When ThCr<sub>2</sub>B<sub>6</sub> (space group Immm, orthorhombic) (-3% uniaxial strain along [001]) is calculated with SevenNet-l3i5 (machine-learned potential), the energy relative to the unstrained cell is 9.454 meV/atom and the uniaxial stress, positive in tension is -10.55 GPa. When a sheet of In5GaSe6 (+2.4% biaxial strain in its plane) is calculated with LDA, the energy relative to the unstrained cell is 9.102 meV/atom and the mean in-plane stress, positive in tension is 1.721 N/m. We ran PBE+D3(BJ) on alpha-PbO (space group P4/nmm) (-1.5% biaxial strain in the (001) plane) and found that its energy relative to the unstrained cell is 3.258 meV/atom and its mean in-plane stress, positive in tension is -1.719 GPa. We ran PET-MAD-S 1.6 (machine-learned potential) on orthorhombic RuTe<sub>2</sub> (+1.2% uniaxial strain along [100]) and found that its energy relative to the unstrained cell is 1.245 meV/atom and its uniaxial stress, positive in tension is 1.435 GPa. We ran WC on ordered Ba<sub>0.5</sub>Sr<sub>0.5</sub>TiO<sub>3</sub> (space group Cm, monoclinic) (+1.5% shear strain between [100] and [010]) and found that its energy relative to the unstrained cell is 0.361 meV/atom and its shear stress is 0.689 GPa. When ordered Ge<sub>0.25</sub>Si<sub>0.75</sub>C (space group Cm, monoclinic) (+4.5% shear strain between [001] and [010]) is calculated with PET-MAD-S 1.6 (machine-learned potential), the energy relative to the unstrained cell is 11.68 meV/atom and the shear stress is 7.848 GPa. We ran MACE-MPA-0+D3(BJ) (machine-learned potential) on trigonal Al2LuYO6 (space group #164) (ε = +3.6% along [0001], all other strain components zero) and found that its energy relative to the unstrained cell is 12.48 meV/atom and its uniaxial stress, positive in tension is 9.253 GPa. We ran PBE+D3(BJ) on ordered Ge<sub>0.5</sub>Sn<sub>0.5</sub>S<sub>1.5</sub>Se<sub>0.5</sub> (space group P3m1, trigonal) (-3% biaxial strain in the (0001) plane) and found that its energy relative to the unstrained cell is 19.87 meV/atom and its mean in-plane stress, positive in tension is -5.092 GPa. When C14 Laves phase TiFe2 (space group P63/mmc) (+2% biaxial strain in the (11-20) plane) is calculated with EAM (force field), the energy relative to the unstrained cell is 10.33 meV/atom and the mean in-plane stress, positive in tension is 6.124 GPa. We ran PET-MAD-S 1.6 (machine-learned potential) on In<sub>6</sub>PAs<sub>3</sub>Sb<sub>2</sub> (space group P3m1, trigonal) (-3.6% biaxial strain in the (0001) plane) and found that its energy relative to the unstrained cell is 25.58 meV/atom and its mean in-plane stress, positive in tension is -3.963 GPa. When ordered InSe<sub>0.5</sub>S<sub>0.5</sub> (space group R3m, rhombohedral) (+3.38% shear strain between [1-100] and [0001]) is calculated with LDA, the energy relative to the unstrained cell is 1.512 meV/atom and the shear stress is 0.561 GPa. When SrAl<sub>2</sub>HfO<sub>6</sub> (space group Imm2, orthorhombic) (-1.5% uniaxial strain along [100]) is calculated with PBE, the energy relative to the unstrained cell is 2.015 meV/atom and the uniaxial stress, positive in tension is -3.881 GPa. We ran PBE on an ultrathin sheet of MoSSe (+3.6% uniaxial strain along a shortest lattice vector) and found that its energy relative to the unstrained cell is 12.08 meV/atom and its uniaxial stress, positive in tension is 3.477 N/m. When In2Al2PBi3 (space group Pmm2) (+1.5% shear strain between [001] and [100]) is calculated with PBEsol, the energy relative to the unstrained cell is 0.598 meV/atom and the shear stress is 0.405 GPa. When Zn5SSe2Te2 (space group Imm2) (-2.4% uniaxial strain along [100], other dimensions held) is calculated with Stillinger-Weber (force field), the energy relative to the unstrained cell is 6.739 meV/atom and the uniaxial stress, positive in tension is -3.777 GPa. We ran MACE-MPA-0+D3(BJ) (machine-learned potential) on La<sub>2</sub>YLuO<sub>6</sub> (space group Pm, monoclinic) (-2% uniaxial strain along [001]) and found that its energy relative to the unstrained cell is 1.810 meV/atom and its uniaxial stress, positive in tension is -2.071 GPa. We ran LDA on AsTe (space group Fm-3m, cubic) (+1% biaxial strain in the (111) plane, other dimensions held) and found that its energy relative to the unstrained cell is 2.385 meV/atom and its mean in-plane stress, positive in tension is 1.494 GPa. When rock-salt CaO (space group Fm-3m) (+1% biaxial strain in the (001) plane) is calculated with PBE, the energy relative to the unstrained cell is 1.714 meV/atom and the mean in-plane stress, positive in tension is 2.127 GPa. When an ultrathin sheet of BiSb<sub>3</sub>Te<sub>6</sub> (+3% biaxial strain in its plane) is calculated with PET-OMat-S (machine-learned potential), the energy relative to the unstrained cell is 11.74 meV/atom and the mean in-plane stress, positive in tension is 1.768 N/m. When Ba<sub>2</sub>TiSnO<sub>6</sub> (space group Amm2, orthorhombic) (+0.8% uniaxial strain along [001]) is calculated with PBEsol, the energy relative to the unstrained cell is 0.437 meV/atom and the uniaxial stress, positive in tension is 1.523 GPa. When Ag<sub>3</sub>Zn<sub>3</sub>Ge<sub>2</sub> (space group Pmm2, orthorhombic) (+0.8% biaxial strain in the (001) plane) is calculated with PET-OMAD-S (machine-learned potential), the energy relative to the unstrained cell is 0.576 meV/atom and the mean in-plane stress, positive in tension is 0.713 GPa. We ran r2SCAN on ordered Cd<sub>0.25</sub>Hg<sub>0.75</sub>Se (space group P-43m, cubic) (-0.5% biaxial strain in the (001) plane) and found that its energy relative to the unstrained cell is 0.150 meV/atom and its mean in-plane stress, positive in tension is -0.163 GPa. We ran MACE-MPA-0+D3(BJ) (machine-learned potential) on K2SeBr6 (space group Fm-3m) (+2% uniaxial strain along [110], other dimensions held) and found that its energy relative to the unstrained cell is 1.109 meV/atom and its uniaxial stress, positive in tension is 0.525 GPa. When TiO<sub>2</sub> (space group Pnma, orthorhombic) (+2% biaxial strain in the (010) plane) is calculated with GFN1-xTB (tight binding) (remark: doubtful: it relaxed to a cell whose proportions differ from the given one's by over 8%), the energy relative to the unstrained cell is 5.081 meV/atom and the mean in-plane stress, positive in tension is 2.752 GPa.